{"formula": "Zn5In2Se8", "sg": "I-4m2", "xc": "r²SCAN", "ΔHf [eV per atom]": -0.79}
{"formula": "LiMgLa2Rh2Si4", "sg": "C222", "xc": "MS-PBEl", "DOS within ~0.4 eV of EF [states/eV per atom]": 0.592}
{"formula": "MgNiIn", "sg": "Pnma", "case": "(100) surface, 17.0 Å film", "xc": "r2SCAN+rVV10", "DOS within ~0.2 eV of EF [states/eV per atom]": 0.536}
{"formula": "MgLa3Al2", "sg": "P-3m1", "xc": "PET-OMat-S (machine-learned potential)", "ΔHf [eV per atom]": -0.29}
{"formula": "Ti4MoC4N", "sg": "R-3m", "xc": "SG4", "DOS within ~0.4 eV of EF [states/eV per atom]": 0.339}
{"formula": "CsTaAs2O8", "sg": "C2/m", "xc": "HSE", "remark": "doubtful: two programs disagree under PBEsol", "hole eff. mass (directional harmonic avg.) [m_e]": 4.238}
{"formula": "ordered Hg0.25Zn0.75Se0.5Te0.5", "sg": "P3m1", "case": "P_{Se} (next to 4 Zn), 1 in every 8 substituted", "xc": "r²SCAN", "ΔE_sub [eV]": 1.32}
{"formula": "ZnAl4O7", "sg": "C2/c", "case": "V_{Al}^{0} (site 2 of 2), 48-atom simulation cell, with respect to the elemental phases", "xc": "GGA-PBEsol", "remark": "doubtful: the cell isn't fully relaxed", "formation energy E_f [eV]": 12.84}
{"formula": "trilead tetraoxide (Pb3O4)", "sg": "Pbam", "case": "Be_{Pb} (site 2 of 2), 1 in every 12 substituted", "xc": "HSE", "calculated widest DOS gap near the Fermi level EF [eV]": 2.169, "calculated HOMO-LUMO gap [eV]": 2.169, "expt.": "undoped Pb3O4 (red lead, P42/mbc): band gap = 2.25 eV"}
{"formula": "SbP", "sg": "R3m", "case": "sheet, 5 layers", "xc": "HSE06+D3(BJ)", "calculated VBM–CBM gap [eV]": 0.00}
{"formula": "La8CuSn2", "sg": "P-1", "case": "(010) surface plane, film 6.4 angstroms in thickness", "xc": "GGA-PBEsol", "⟨dNN⟩ [Å]": 3.063, "slab thickness between the outermost nuclei [Å]": 4.806, "minimum distance between any two atoms [Å]": 2.908}
{"formula": "A15 V3Al", "case": "Pd_{Al}, 1 in every 8 substituted", "xc": "r²SCAN", "DOS within ~0.4 eV of EF [states/eV per atom]": 1.233, "spin polarization around the Fermi energy [%]": -5.69, "maximum spin magnetic moment on a single atom [μ_B]": 0.323}
{"formula": "FeNi2", "sg": "Cmcm", "case": "(001) surface plane, film 5.2 angstroms in thickness", "xc": "r²SCAN", "work function φ [eV]": 4.74}
{"formula": "ordered In0.5Ga0.5P", "sg": "Cm", "case": "(010) surface plane, film 10.0 angstroms in thickness", "xc": "PBEsol+D3(BJ)", "remark": "doubtful: it includes the strain energy of another functional's geometry", "surface energy γ [J/m²]": 1.02}
{"formula": "Sc8Ta", "sg": "I4/mmm", "case": "V_{Sc}^{0} (next to 11 Sc and 1 Ta), cell size N_atoms = 27", "xc": "r²SCAN", "DOS within ~0.4 eV of EF [states/eV per atom]": 1.408}
{"formula": "FeCo4Ni4", "sg": "I4/mmm", "case": "(001) surface plane, film 6.9 angstroms in thickness", "xc": "HISS", "remark": "doubtful: the k-mesh, or the interpolation on it, may be too coarse", "work function φ [eV]": 4.24}
{"formula": "VIrCoAl", "sg": "F-43m", "case": "(110) surface plane, film 6.2 angstroms in thickness", "xc": "GGA-PBEsol", "magnetic moment per atom [μB/atom]": 0.03}
{"formula": "Zn4PS2Cl", "sg": "I4/mmm", "xc": "GGA-PBEsol", "calculated VBM–CBM gap [eV]": 0.00}
{"formula": "LaIrSb", "sg": "P-62m", "case": "(10-10) surface plane, film 12.9 angstroms in thickness", "xc": "HSE", "work function φ [eV]": 2.65}
{"formula": "ordered In0.375Ga0.5Al0.125N", "sg": "R3m", "case": "V_{Ga}^{0} (site 2 of 4), cell size N_atoms = 48", "xc": "HSE03", "calculated widest DOS gap near the Fermi level EF [eV]": 0.230, "calculated HOMO-LUMO gap [eV]": 0.230, "total spin moment per cell [μ_B]": 3, "maximum spin magnetic moment on a single atom [μ_B]": 0.641}
{"formula": "Rb2LiCrI6", "sg": "P-3m1", "case": "(10-10) surface plane, film 6.8 angstroms in thickness", "xc": "GGA-PBEsol", "magnetic moment per atom [μB/atom]": 0.30}
{"formula": "Zr2V3Ru", "sg": "P6_3/mmc", "case": "(10-10) surface plane, film 13.6 angstroms in thickness", "xc": "SG4", "work function φ [eV]": 3.45}
{"formula": "CsKPdH2", "sg": "I4mm", "case": "(110) surface plane, film 6.0 angstroms in thickness", "xc": "TPSS", "IP [eV]": 2.80}
{"formula": "ordered Cd0.2Hg0.8S0.2Se0.8", "sg": "I-4m2", "case": "(100) surface plane, film 8.6 angstroms in thickness", "xc": "HSE", "E_vac − E_CBM [eV]": 4.49}
{"formula": "LaHg2Tl", "sg": "Fm-3m", "xc": "PBEsol+D3(BJ)", "DOS within ~0.4 eV of EF [states/eV per atom]": 0.461}
{"formula": "Fr3FeF6", "sg": "Fm-3m", "case": "(110) surface, 6.8 Å film", "xc": "r²SCAN", "magnetic moment per atom [μB/atom]": 0.50}
{"formula": "V2NbTa2C5", "sg": "I4/mmm", "xc": "PET-OMat-S (machine-learned potential)", "elastic stiffness coefficient c44 [GPa]": 143.5, "Poisson's ratio (Voigt–Reuss–Hill average)": 0.250, "longitudinal sound speed in the polycrystalline material [km/s]": 7.374, "transverse sound velocity vt of the polycrystalline aggregate [km/s]": 4.256, "elastic Debye temperature θD [K]": 641.7}
{"formula": "V3W2Al", "sg": "P4/mmm", "xc": "r²SCAN", "DOS within ~0.4 eV of EF [states/eV per atom]": 0.774}
{"formula": "Ca3MgIn", "sg": "Cmcm", "case": "(001) surface, 10.9 Å film", "xc": "r²SCAN", "⟨dNN⟩ [Å]": 3.261, "slab thickness between the outermost nuclei [Å]": 8.598, "minimum distance between any two atoms [Å]": 3.219}
{"formula": "CaYPt4In2", "sg": "P-6m2", "case": "In_{Y}^{0}, cell size N_atoms = 32", "xc": "HSE", "DOS within ~0.4 eV of EF [states/eV per atom]": 0.366}
{"formula": "ScAgP2Se6", "case": "S substituting for Se in a sheet, 1 in 18", "xc": "HSE", "E_vac − E_CBM [eV]": 3.66}
{"formula": "Ga7Te10", "sg": "R32", "case": "V_{Te}^{0} (site 1 of 5), cell size N_atoms = 34", "xc": "HSE06@PBE", "calculated widest DOS gap near the Fermi level EF [eV]": 0.935, "calculated HOMO-LUMO gap [eV]": 0.935}